Calculated properties

We ran r2SCAN+rVV10 on the reaction O-[C3H9Si]* + ZrCl4 → O-ZrCl3* + [C3H9Si]Cl at a full inhibitor layer of (dimethylamino)trimethylsilane (bound by SiMe3(NMe2) + H* → SiC3H9* + C2H7N; 2.5 per nm²) on amorphous HfO2 with 6.7 OH per nm² (1.19 nm² cell) (remark: one patch of a glass that a learned potential made) and found that its r‡(Si–Cl) for the reacting atoms is 2.55 angstrom, its r‡(Zr–O) for the reacting atoms is 2.04 angstrom, its r‡(Si–O) for the reacting atoms is 2.31 angstrom and its r‡(Zr–Cl) for the reacting atoms is 2.49 angstrom. We ran r2SCAN+rVV10 on the reaction O-[C10H23Si]* + HfCl4 → O-HfCl3* + [C10H23Si]Cl at a full inhibitor layer of (dimethylamino)dimethyl(octyl)silane (bound by SiMe2(nOct)(NMe2) + H* → SiC10H23* + C2H7N; 2.8 per nm²), less one molecule per cell, on non-crystalline SiO2 with 4.1 surface OH groups per square nanometer (1.45 nm² cell) (remark: an unconfirmed saddle; one patch of a glass that a learned potential made; the reference layer relaxed to a lower form; the slab has a lower form) and found that its r‡(Si–Cl) for the reacting atoms is 2.66 angstrom, its r‡(Hf–O) for the reacting atoms is 2.12 angstrom, its r‡(Si–O) for the reacting atoms is 2.28 angstrom and its r‡(Hf–Cl) for the reacting atoms is 2.47 angstrom.